Calculated properties

With harmonic transition-state theory on optB88-vdW//rev-vdW-DF2, we obtain for the reaction N(CH3)2* → CH3NCH2* + H* on Mo(110) (remark: the same calculation in rev-vdW-DF2 missed its lab check on barriers) a log₁₀ of the forward rate constant k$_{f}$ (s⁻¹) at 200 °C of 5.9, a log₁₀ of the forward rate constant k$_{f}$ (s⁻¹) at 300 °C of 7.1, a log₁₀ of the forward rate constant k$_{f}$ (s⁻¹) at 400 °C of 8.0 and a log10 k$_{b}$ (s⁻¹ per site, unit coverages) at 300 °C of 0.2.
With harmonic transition-state theory on r2SCAN+rVV10//rev-vdW-DF2, we obtain for the SiO(a) → O(a) + Si(a) dissociation step on the Ru(10$\bar{1}$5) facet (remark: the same calculation in rev-vdW-DF2 missed its lab check on barriers; the saddle has no imaginary mode on a rigid slab) a log₁₀ of the forward rate constant k$_{f}$ (s⁻¹) at 200 °C of -0.3, a log₁₀ of the forward rate constant k$_{f}$ (s⁻¹) at 300 °C of 2.0, a log₁₀ of the forward rate constant k$_{f}$ (s⁻¹) at 400 °C of 3.6, a log10 k$_{b}$ (s⁻¹ per site, unit coverages) at 300 °C of 0.1 and a log10 of the reaction probability per incident gas molecule at 300 °C of 0.0.
With harmonic transition-state theory on RPBE//rev-vdW-DF2, we obtain for the reaction CCHCHCCHO* → CCHCHC* + HCO* on Ir(111) a log₁₀ of the forward rate constant k$_{f}$ (s⁻¹) at 200 °C of 6.2, a log₁₀ of the forward rate constant k$_{f}$ (s⁻¹) at 300 °C of 7.4, a log₁₀ of the forward rate constant k$_{f}$ (s⁻¹) at 400 °C of 8.2 and a log10 k$_{b}$ (s⁻¹ per site, unit coverages) at 300 °C of 3.6.
With harmonic transition-state theory on RPBE//rev-vdW-DF2, we obtain for the reaction RhCp(CO)2* → Rh(cyclo[CCHCHCHCH])(CO)2* + H* on Rh(111) precovered with 1.3 (Cp) per nm² (1.57 nm² cell) (remark: it may split as it lands; the barrier may be too high, as the path starts above the reactants' lowest state; may be too fast, as any rise to the separated fragments isn't counted) a log₁₀ of the forward rate constant k$_{f}$ (s⁻¹) at 200 °C of 1.8, a log₁₀ of the forward rate constant k$_{f}$ (s⁻¹) at 300 °C of 3.7 and a log₁₀ of the forward rate constant k$_{f}$ (s⁻¹) at 400 °C of 5.0.